* H/Si(001)-(2×1), H-covered everywhere but the reaction site, reaction H* + Cl* → HCl(g) (recombinative desorption) at neighbouring atoms of two dimers in one row (Si-H and Ge-Cl), 2.36 nm² surface cell: r2SCAN+rVV10 (remark: the saddle may be that of another motion) R(H-Cl) in the transition-state geometry, new bond 1.29 Å, d(Si–H) at the TS (bond cleaved) 4.35 Å, d(Ge–Cl) at the TS (bond cleaved) 2.94 Å, lower bound on the TS imaginary frequency 122 cm^-1
* otherwise H-terminated 4H-SiC(0001̄), reaction H(g) + SiH2Cl* → SiH2* + HCl(g) (abstraction by a radical) at a surface C atom, H on an adjacent C atom, 0.98 nm² surface cell: r2SCAN+rVV10 saddle-point distance R(H···Cl) of the bond formed in the reaction 1.52 Å, TS bond length of the scissile Si-Cl bond 2.39 Å, TS imaginary frequency (lower bound) 356 cm^-1
* a-SiO₂ surface, OH coverage 4.1 nm⁻², reaction O-H* + SiHCl3 → O-SiHCl2* + HCl (first ligand exchange), 1.45 nm² surface cell: r2SCAN+rVV10 (remark: one patch of a glass that a learned potential made) R(H-Cl) in the transition-state geometry, new bond 2.55 Å, R(Si-O) in the transition-state geometry, new bond 1.87 Å, R(H-O) in the transition-state geometry, new bond 1.41 Å, R(O-H) in the transition-state geometry, shorter of the two bonds broken 0.98 Å, transition-state interatomic distance of the O–H bond broken in the reaction, larger of two values 1.05 Å, d(Si–Cl) at the TS (bond cleaved) 2.29 Å
* amorphous Al₂O₃ with 7.2×10¹⁴ OH/cm², reaction O-H* + Si(nPr)Cl3 → O-Si(nPr)Cl2* + HCl (Si(nPr)Cl3 = trichloro(propyl)silane), 1.11 nm² supercell: r2SCAN+rVV10 (remark: one patch of a glass that a learned potential made; other bonds change too; the slab has a lower form) H–Cl separation at the saddle point for the bond that forms 1.78 Å, Si–O separation at the saddle point for the bond that forms 1.69 Å, d_TS(O–H) of the bond cleaved in the reaction 1.05 Å, d_TS(Si–Cl) of the bond cleaved in the reaction 2.65 Å, lower limit of the transition-state imaginary frequency 138 cm^-1, zero-point energy correction to the transition-state energy relative to the separated reactants 0.03 eV